Computed values

When diniobium trioxide [#15] is calculated with DFT-r2SCAN, the ΔE_f is -2.43 eV per atom.

When MnF3 [R-3c] is calculated with DFT-r2SCAN, the calculated density is 3.40 g cm⁻³, the decomposition energy ΔE_d (compound minus competing phases) is -83 meV atom⁻¹, the cohesive energy is 4.31 eV per atom and the Fermi-level density of states is 0.14 per eV per atom. Experimentally, MnF3 (C2/c) has a cohesive energy of 4.12 eV per atom (heats of formation). Experimentally, MnF3 (triclinic, distorted rhombohedral, P-1) has a density of 3.66 g/cm³ (powder, X-ray diffraction).

When LuNaRb2Br6 [#14] is calculated with r²SCAN+rVV10, the atomic volume is 31.8 Å3/atom.

When TaAg3S4 [#31] is calculated with r²SCAN+rVV10, the atomic volume is 22.9 Å3/atom.

We ran PBE force theorem, Monte Carlo on PdMnCs2Cl6 [#123] (transition: Néel) and found that its antiferromagnetic ordering temperature T_N (force theorem) is 417 K.

We ran DFT-HSE06 on Lu2CI2 [#166] and found that its calculated smallest direct gap is 1.76 eV.

When Zn2Rh2Sr [#139] is calculated with DFT-PBE, the atomic volume is 19.5 Å3/atom.

When AlTa4C3 MAX phase is calculated with DFT-r2SCAN, the calculated density is 12.78 g cm⁻³, the decomposition energy ΔE_d (compound minus competing phases) is 2 meV atom⁻¹, the cohesive energy is 7.94 eV per atom and the Fermi-level density of states is 0.35 per eV per atom. In the lab, AlTa4C3 (P63/mmc) shows a density of 13.2 g/cm³ (β (413 MAX phase), theoretical density from lattice parameters).

We ran r²SCAN+rVV10 on OsSnS [#14] and found that its shear modulus is 90 GPa and its E-modulus is 222 GPa.

We ran DFT-r2SCAN on Pd2CsAs2 [#123] (nonmagnetic calculation) and found that its calculated density is 6.35 g cm⁻³, its cohesive energy is 3.37 eV per atom and its Fermi-level density of states is 0.987 per eV per atom.

When double perovskite RuNiNd2O6 is calculated with r²SCAN+U, the atomic volume is 12.1 Å3/atom.

When Co4CaSrAs4 [#65] is calculated with DFT-r2SCAN, the net spin moment is 0.30 μB per atom.

When antimony selenide iodide [#166] is calculated with rev-vdW-DF2, the calculated density is 5.45 g cm⁻³ and the decomposition energy ΔE_d (compound minus competing phases) is 31 meV atom⁻¹. Measurements on SbSeI (Pnma) find a density of 5.8 g/cm³ (single crystal).

We ran DFT-PBE on sodium yttrium oxide [#15] and found that its calculated density is 4.29 g cm⁻³, its decomposition energy ΔE_d (compound minus competing phases) is -111 meV atom⁻¹ and its cohesive energy is 5.68 eV per atom.

When CuCs2O3 [#2] is calculated with r²SCAN+rVV10, the atomic volume is 23.1 Å3/atom.

We ran DFT-r2SCAN on PdRuTc2 [#194] and found that its ΔE_f is 0.01 eV per atom.

When WMnCa2O6 [#146] is calculated with r²SCAN+U, the calculated density is 5.58 g cm⁻³ and the decomposition energy ΔE_d (compound minus competing phases) is 25 meV atom⁻¹.

When GaCo4Mn2Sb [#123] is calculated with DFT-r2SCAN, the maximum atomic magnetic moment μ_max is 3.39 μ_B, the spontaneous magnetization is 1.20 T, the abs(P(E_F)) is 54 % and the energy by which FM order is favored over the best competing order is 127 meV per magnetic atom.

We ran DFT-r2SCAN on RuLiGe [#139] and found that its net spin moment is 0.00 μB per atom.

We ran r²SCAN+rVV10 on HfRb2I6 [#164] and found that its calculated VBM–CBM gap is 2.34 eV.

We ran r²SCAN+U on NaCrF3 [C2/c] and found that its ΔE_f is -2.79 eV per atom.

When GaCuF6 [#148] is calculated with DFT-r2SCAN, the maximum atomic magnetic moment μ_max is 1.24 μ_B, the spontaneous magnetization is 0.00 T and the energy by which FM order is favored over the best competing order is -2 meV per magnetic atom.

When ordered Ba0.5Ca0.5Cu4 [#191] is calculated with DFT-r2SCAN, the calculated VBM–CBM gap is 0.00 eV.

When g-tricarbon tetranitride [#187] is calculated with r²SCAN+rVV10, the ΔE_f is 0.30 eV per atom.